Calculated properties

Crystal  Symmetry  System  Theory  Remark  Result  measured
CaVMnP2  I-4m2  -  GGA-PBEsol  -  energy of formation -0.84 eV/atom  -
Rh2LaCa  No. 225  -  HSE  -  lowest optical phonon at the zone centre (negative if imaginary) 80.12 cm⁻¹  -
Sc3NbN4  Cmmm  -  GGA-PBEsol  -  calculated band gap 0.00 eV  -
Pt3Ti2ZrSi3  No. 156  ε_biax = -2% in the (0001) plane  r²SCAN  -  lowest optical phonon at the zone centre (negative if imaginary) 78.08 cm⁻¹; mean electronic relative permittivity 15.97; long-wavelength refractive index (mean over directions) 3.996  -
Li2GeMoN4  No. 82  ε_biax = +1% in the (001) plane  PET-OMAD-S (machine-learned potential)  -  energy relative to the unstrained cell 0.675 meV/atom; mean in-plane stress, positive in tension 0.944 GPa  -
SrZn2GaSi  I4mm  +2.4% uniaxial strain along [100]  MS0  -  density of states within about 0.2 eV of the Fermi level 0.247 states/eV per atom; energy relative to the unstrained cell 2.467 meV/atom; uniaxial stress, positive in tension 2.204 GPa  -
AgPtSr2N  No. 123  -  HSE  -  volume 22.7 Å³/atom  -
GaCdPt2  No. 123  -  GGA-PBEsol  -  bulk modulus 179 GPa  -
InAuNi  No. 74  -  PBEsol+DMFT  -  largest lasting moment of a d shell in the paramagnet 0.078 μB; largest instantaneous moment of a d shell 0.980 μB; mass enhancement of the quasiparticles 1.306  -
Ag2Pt3Ba  No. 191  -  GGA-PBEsol  -  volume 19.6 Å³/atom  -
Lu3LaTe4F4  No. 44  -  r2SCAN+D3(BJ)-ATM  -  volume 21.0 Å³/atom  -
Sr3PBr3  Pm-3m  -  PBEsol+D3(BJ)-ATM  -  hole mass (harmonic mean over directions) 0.358 m_e; shear modulus (Hill average) 22.67 GPa; Young's modulus (Hill average) 56.62 GPa; elastic constant C11 96.56 GPa; elastic constant C12 8.07 GPa  -
SnSc3O  No. 221  -  LDA  -  lowest optical phonon at the zone centre (negative if imaginary) 157.1 cm⁻¹  -
CuMg2Si2  No. 127  -  r²SCAN  -  volume 16.4 Å³/atom  -
ZnSnSeTe  No. 186  -  SCAN  -  calculated band gap 0.65 eV  -
Mg4Se3Te  Cm  -  GGA-PBEsol  -  mean electronic relative permittivity 5.030; long-wavelength refractive index (mean over directions) 2.243  -
NiNb  No. 123  -  GGA-PBEsol  -  density of states within about 0.2 eV of the Fermi level 0.920 states/eV per atom; mean Fermi velocity 4.369 10⁵ m/s; shear modulus (Hill average) 55.75 GPa; Young's modulus (Hill average) 153.7 GPa; elastic constant C11 327.3 GPa; elastic constant C12 136.2 GPa  NiNb (amorphous): Young's modulus = 132 GPa (298 K)
NaCuSe  Cmcm  at 8 GPa  r2SCAN+D3(BJ)-ATM  -  static permittivity 10.4  -
CoI3  No. 148  under an applied pressure of 1.5 GPa  vdW-DF-cx  -  lowest optical phonon at the zone centre (negative if imaginary) 69.37 cm⁻¹  -
BaCsN3O6  No. 146  using the CsCaN3O6 cell parameters  HSE  -  calculated band gap 4.09 eV  -
VCa2AsO7  No. 8  -  vdW-DF-cx  -  calculated band gap 3.60 eV  -
Sn3Cu2  No. 164  -  GGA-PBEsol  -  density of states within about 0.2 eV of the Fermi level 0.397 states/eV per atom  -
HgZnTe2  No. 31  under an applied pressure of 1 GPa  HISS  -  calculated smallest direct gap 1.318 eV  -
C2H6Zn  No. 14  under an applied pressure of 1.5 GPa  DSH  -  calculated smallest direct gap 7.240 eV  -
SnGa2MgN4  No. 121  -  HSE12s  without LO-TO splitting  top optical phonon 706 cm-1  -
Ag2BrICl2  No. 1  -  rVV10  -  density of states within about 0.4 eV of the Fermi level 0.610 states/eV per atom; shear modulus (Hill average) 6.64 GPa; Young's modulus (Hill average) 18.14 GPa; highest zone-centre vibration of the computed cell 239.0 cm⁻¹; energy of mixing from Ag2BrCl3 and Ag2BrI3 in the Pm structure -8.476 meV/atom; Poisson's ratio (Hill average) 0.365  -
Ga2In2TeSeS2  No. 8  -  HSE06+D3(BJ)  -  mean electron mass 0.20 m_e  -
GaB2N2P  P3m1  -  vdW-DF3-opt2  -  volume 10.6 Å³/atom  -
Y3O4Br  No. 123  -  GGA-PBEsol  -  energy of formation -3.30 eV/atom  -
TiTa4  R-3m  -1.2% biaxial strain in the (0001) plane  HISS  -  calculated band gap 0.00 eV  -
Ga4Cu2Fe  No. 139  -  GGA-PBEsol  -  volume 13.7 Å³/atom  -
Sn3S5Se  No. 8  -  r2SCAN+D3(BJ)  doubtful  mean electron mass 0.42 m_e  -